DFT results

Compound, Space group, System, Method, Remark, Surface energy per unit area [J/m^2]
Cr-Rh compound CrRh₈, I4/mmm, "(100)-oriented surface, film thickness 8.0 Å", rev-vdW-DF2, doubtful: it includes the strain energy of another functional's geometry, 2.86
Hf₅C₄N, Immm, "(010)-oriented surface, film thickness 4.6 Å", DFT-HSE06, doubtful: it includes the strain energy of another functional's geometry, 1.96
AlSn4, Ccce, "(001) surface, 13.2 Å film", DFT-HSE06, doubtful: it includes the strain energy of another functional's geometry, 0.44
ScPd2Pb, Fm-3m, "(110) surface, 9.3 Å film", WC, doubtful: it includes the strain energy of another functional's geometry, 1.09
lanthanum palladium oxide (La₂PdO₂), I4/mmm, "(100)-oriented surface, film thickness 3.9 Å", vdW-DF2, doubtful: it includes the strain energy of another functional's geometry, 0.73
Sc₃GeS₂, P3̄m1, "(112̄0)-oriented surface, film thickness 3.7 Å", MACE-MPA-0 (machine-learned potential), -, 0.96
SnSi₄C₂Ge₃, Imm2, "(100)-oriented surface, film thickness 5.2 Å", PET-MAD-S 1.6 (machine-learned potential), -, 1.15
scandium gallium aluminum oxide (ScGaAl₂O₆), P3̄m1, "(101̄0)-oriented surface, film thickness 5.4 Å", DFT-r2SCAN, -, 1.18
Ra₂TeH₂, I4/mmm, "(101)-oriented surface, film thickness 8.5 Å", DFT-r2SCAN, -, 0.47
Nb-Pd-Au compound Nb₅Pd₄Au, P4/mmm, "(110)-oriented surface, film thickness 5.9 Å", HISS, doubtful: it includes the strain energy of another functional's geometry, 2.25
Ta-Cr-Mn compound Ta₆Cr₅Mn, Immm, "(001)-oriented surface, film thickness 6.5 Å", DFT-r2SCAN, -, 2.77
Au-Ag-In compound Au₃Ag₆In₂, C2/m, "(100)-oriented surface, film thickness 8.7 Å", DFT-PBEsol, -, 1.09
K₂CdSiTe₄, I4̄2m, "(100)-oriented surface, film thickness 4.2 Å", DFT-PBEsol, -, 0.22
Ru2IrSi3, P4/mmm, "(110) surface, 4.2 Å film", PET-OMAD-S (machine-learned potential), -, 1.55
filled β-Mn-type Mo₃Pd₂N, -, "(001)-oriented surface, film thickness 6.8 Å", HSE03, doubtful: it includes the strain energy of another functional's geometry, 2.67
yttrium gold selenide (Y₅AuSe₄), I4/m, "(100)-oriented surface, film thickness 18.1 Å", SevenNet-l3i5 (machine-learned potential), -, 0.60